Simulation summary

InCl$_{3}$ (C2/m, monoclinic) was studied in r²SCAN, where its V/N equals 28.1 Å3/atom.